DFT results

[RPBE-D3//r²SCAN+rVV10] benzene adsorbed on bare anatase TiO2(101), coverage 0.86 per nm², intact: Ead (negative values indicate attraction to the surface) = -0.61 eV